Computed values

crystal	case	method	remark	result
splitting of chemisorbed Mo(CH2CHCH2) into a molybdenum adatom and adsorbed CH2CHCH2 on Mo(321)	-	optB88-vdW//rev-vdW-DF2	this method puts whole depositions too far uphill	energy change of the surface reaction, each species adsorbed on its own -0.06 eV
bond scission of adsorbed RuCl3 that gives RuCl2* and Cl* on ruthenium (0001)	-	r2SCAN+rVV10//rev-vdW-DF2	this method puts whole depositions too far uphill	energy change of the surface reaction, each species adsorbed on its own -1.03 eV
NH3 + Cl → NH2 + HCl reaction with all species adsorbed on Ir(111)	-	optB88-vdW//rev-vdW-DF2	not checked against measurements	energy change of the surface reaction, each species adsorbed on its own 1.44 eV
Si(100)-(2×1):F with one F on each dimer atom	etch step (*Si)2(*SiF)Si• + F2(g) → (*Si)2(*SiF)SiF + F(g) (the dangling bond taking F from F2), 1.18 nm² supercell	HSE06-D3(BJ)//r2SCAN+rVV10 with a CCSD(T) cluster correction	not checked against measurements; other bonds change too	energy of reaction between the separated reactants and the separated products -4.19 eV
dissociation of adsorbed SiH2F into adsorbed SiHF and an adsorbed H atom on Si-terminated PtSi(011) (axes b < a < c)	-	optB88-vdW//rev-vdW-DF2	not checked against measurements	energy change of the surface reaction, each species adsorbed on its own -0.31 eV
the reaction Rh(acac)3* + O* → Rh(CH3C(O)CHC(CH2)O)(acac)2* + OH* on Rh(211)	acac: acetylacetonate	rev-vdW-DF2	this method puts whole depositions too far uphill	energy change of the surface reaction, each species adsorbed on its own -1.84 eV
amorphous Ta2O5 surface bearing 4.7 OH groups per nm²	reaction O-H* + HfCp(OMe)3 → O-Hf(OMe)3* + CpH (HfCp(OMe)3 = (cyclopentadienyl)trimethoxohafnium), surface cell area 1.27 nm²	ωB97M-V//r2SCAN+rVV10	not checked against measurements; one patch of a glass that a learned potential made; the slab has a lower form	reaction energy to the adsorbed products, relative to the separated reactants -1.75 eV; E(separated products) − E(separated reactants) -1.27 eV; ΔE_des (gaseous product) 0.48 eV
CH3Cl(ads) → CH3(ads) + Cl(ads) on TiSi(210) (Si termination, b < c < a setting)	-	rev-vdW-DF2	not checked against measurements	energy change of the surface reaction, each species adsorbed on its own -1.19 eV
hydroxylated (101) surface of α-cristobalite SiO2, 4.9 OH nm⁻², all single silanols	reaction O-Sn(NMe2)3* → O-Sn(NMe2)(NMeCH2)* + HNMe2 (hydrogen transfer between ligands; following O-H* + Sn(NMe2)4 → O-Sn(NMe2)3* + HNMe2; the grafted Sn is bonded to one O of the surface), 1.63 nm² supercell	ωB97M-V//r2SCAN+rVV10 with a CCSD(T) cluster correction	not checked against measurements; other bonds change too	net reaction energy to the desorbed, separated products 0.02 eV; pre-desorption reaction energy (to adsorbed products) -0.22 eV; desorption energy of the volatile product 0.25 eV
the reaction Si3H8* → SiH3SiHSiH3* + H* on Si-terminated C54-TiSi2(111) precovered with 10.3 Cl per nm²	1.36 nm² cell	optB88-vdW//rev-vdW-DF2	not checked against measurements; the surface itself rearranges; the layer rearranges into a lower form than its reference; an adsorbed state may be short-lived; it may split as it lands; the layer rearranges into a higher form than its reference, and a lower one may exist; the layer has a lower arrangement that the search missed; may include a further rebuilding of the surface	energy change of the surface reaction, each species adsorbed on its own 0.13 eV
amorphous Al2O3 with 7.2 OH per nm²	reaction [C4H12NSi]* + Ru(tmm)(CO)3 → [C4H12NSi]Ru(tmm)(CO)2* + CO (Ru(tmm)(CO)3 = tricarbonyl(trimethylenemethane)ruthenium) at a full inhibitor layer of bis(dimethylamino)dimethylsilane (bound by SiMe2(NMe2)2 + H* → SiC4H12N* + C2H7N; 1.8 per nm²), less one molecule per cell,, 1.11 nm² cell	rev-vdW-DF2//r2SCAN+rVV10	not checked against measurements; one patch of a glass that a learned potential made; the slab has a lower form	reaction energy to the adsorbed products, relative to the separated reactants 0.65 eV; E(separated products) − E(separated reactants) 0.81 eV
amorphous HfO2 surface bearing 6.7 OH groups per nm²	reaction O-[C3H9Si]* + HfCp(NMe2)3 → O-Hf(C5H5)(NMe2)2* + [C3H9Si]NMe2 (HfCp(NMe2)3 = (cyclopentadienyl)tris(dimethylamido)hafnium) at a full inhibitor layer of (dimethylamino)trimethylsilane (bound by SiMe3(NMe2) + H* → SiC3H9* + C2H7N; 2.5 per nm²), surface cell area 1.19 nm²	r2SCAN+rVV10	not checked against measurements; one patch of a glass that a learned potential made; other bonds change too; the separated products may be too high	E(separated products) − E(separated reactants) -0.11 eV
formation of MoO(NH3)Cl* and Cl* from MoO(NH3)Cl2* on the Mo/N-terminated β-Mo2N(001) slab	-	RPBE//rev-vdW-DF2	this method puts whole depositions too far uphill	energy change of the surface reaction, each species adsorbed on its own -0.31 eV
W(110) with 3.5 F per nm² on its terrace	etch step *WO + *F → WOF(g) (the W is an adatom, and takes F from the terrace), 1.13 nm² cell	rev-vdW-DF2//r2SCAN+rVV10	not checked against measurements; the open-shell product is less sure	energy change of reaction through to fully separated products 5.50 eV; energy to desorb the gaseous product 6.29 eV
surface decomposition of CCN* to C2* + N* on the Si termination of NbSi2(10-12)	-	RPBE//rev-vdW-DF2	not checked against measurements; the surface itself rearranges	energy change of the surface reaction, each species adsorbed on its own -0.11 eV
bare Co(0001)	reaction MoCp2H2 → C10H11Mo* + H* (by C-H scission; MoCp2H2 = bis(cyclopentadienyl)dihydridomolybdenum), 0.84 nm² cell	RPBE//r2SCAN+rVV10	not checked against measurements	reaction energy to the adsorbed products, relative to the separated reactants 0.16 eV
reaction AlH2(CH3)* → AlH2* + CH3* on Al-terminated γ-TiAl(110)	-	rev-vdW-DF2	this method puts whole depositions too far uphill	energy change of the surface reaction, each species adsorbed on its own 0.55 eV
amorphous WO3 with an OH density of 4.1 nm⁻², as a model of native W oxide	reaction Ru(cymene)(chd) → Ru(cymene)* + chd (Ru(cymene)(chd) = (1,3-cyclohexadiene)(p-cymene)ruthenium), surface cell area 1.46 nm²	rev-vdW-DF2//r2SCAN+rVV10	not checked against measurements; one patch of a glass that a learned potential made	E(separated products) − E(separated reactants) 0.39 eV
amorphous Si3N4 film surface with NH2 and NH site densities of 4.3 and 4.3 nm⁻², respectively	reaction NH2* + ethanedithiol → C2H5S2* + NH3 (ethanedithiol = 1,2-ethanedithiol), surface cell area 1.16 nm²	ωB97M-V//r2SCAN+rVV10	not checked against measurements; its edge-sharing tetrahedra may be unusually reactive; one patch of a glass that a learned potential made; the slab has a lower form	E(separated products) − E(separated reactants) -0.20 eV
reaction Co(CH3C(CH2)CH3)(tmeda)Cl* → Co(tmeda)Cl* + CH3C(CH2)CH3* on Al/Co-terminated CoAl(110)	tmeda: tetramethylethylenediamine	optB88-vdW//rev-vdW-DF2	this method puts whole depositions too far uphill; a bond is so stretched that an adsorbate may be little more than its pieces	energy change of the surface reaction, each species adsorbed on its own -1.14 eV
surface decomposition of AlBrCl* to AlBr* + Cl* on the Al termination of Al3Ti(110)	-	rev-vdW-DF2	this method puts whole depositions too far uphill	energy change of the surface reaction, each species adsorbed on its own 0.37 eV
surface decomposition of CHNH* to CNH* + H* on the Si termination of TaSi2(10-12)	-	r2SCAN+rVV10//rev-vdW-DF2	not checked against measurements	energy change of the surface reaction, each species adsorbed on its own 0.03 eV
elementary step Al(CH3CH(CH2)CH3)3F* → Al(CH3CH(CH2)CH3)3* + F* over the Al–Rh-terminated (110) surface of RhAl	-	optB88-vdW//rev-vdW-DF2	this method puts whole depositions too far uphill	energy change of the surface reaction, each species adsorbed on its own 0.73 eV
clean Pt(111)	reaction Mo(C6H6)2 → C12H11Mo* + H* (by C-H scission), surface cell area 1.07 nm²	rev-vdW-DF2//r2SCAN+rVV10	not checked against measurements; its electronic state is in doubt	reaction energy from the separated reactants to the adsorbed products, with the surface annealed -2.56 eV
reaction cyclo[C(CH3)CH2CH2CH2CH2]* → cyclo[C(CH3)CH2CH2CH2CH]* + H* on Si-terminated ZrSi2(021) (axes c < a < b)	-	r2SCAN+rVV10//rev-vdW-DF2	not checked against measurements	energy change of the surface reaction, each species adsorbed on its own -0.04 eV
clean TiN(100)	reaction Zr(NMe2)4 → Zr(NMe2)3* + NMe2* (Zr(NMe2)4 = tetrakis(dimethylamido)zirconium), surface cell area 1.16 nm²	rev-vdW-DF2//r2SCAN+rVV10	not checked against measurements	reaction energy to the adsorbed products, relative to the separated reactants -2.04 eV
the reaction MoHCp2* → MoCp2* + H* on Mo/Si-terminated tetragonal MoSi2(110)	-	r2SCAN+rVV10//rev-vdW-DF2	this method puts whole depositions too far uphill	energy change of the surface reaction, each species adsorbed on its own 0.00 eV
a-InGaZnO4 surface, OH coverage 6.9 nm⁻²	etch step HCl(g) → Cl (held as an anion, near the surface but with no covalent bond to it) + H (on 1 O) (HCl splitting its H-Cl bond, starting over Ga and O), 1.16 nm² supercell	r2SCAN+rVV10	not checked against measurements; one patch of a glass that a learned potential made; the surface is metastable, as it has a lower form	reaction energy referenced to the separated reactants -1.09 eV
*CH3C(CH)NCCH2 → *CH3CCH + *CH2CN on the Si-terminated (111) facet of CoSi2	-	optB88-vdW//rev-vdW-DF2	not checked against measurements	energy change of the surface reaction, each species adsorbed on its own 0.17 eV
Ti(0001) with a terrace F density of 0.8 per nm²	etch step *TiF2 + *F → TiF3(g) (the Ti is an adatom, and takes F from the terrace), 1.19 nm² supercell	rev-vdW-DF2//r2SCAN+rVV10	not checked against measurements; its electronic state is in doubt; r2SCAN+rVV10's magnetism here may be an artefact; the open-shell product is less sure	energy change of reaction through to fully separated products 4.32 eV; energy to desorb the gaseous product 3.77 eV
clean Cu(111)	reaction AlMe3 → AlMe2* + Me* (AlMe3 = trimethylaluminium) at a full inhibitor layer of acetic acid (bound by AcOH → C2H3O2* + ½ H2; 6.7 per nm²), surface cell area 1.48 nm²	rev-vdW-DF2//r2SCAN+rVV10	not checked against measurements; the inhibitors move aside, over an unknown barrier	reaction energy to the adsorbed products, relative to the separated reactants -1.34 eV
the reaction CH3N* → CH3* + N* on Si-terminated Mo5Si3(110)	-	rev-vdW-DF2	not checked against measurements	energy change of the surface reaction, each species adsorbed on its own 0.18 eV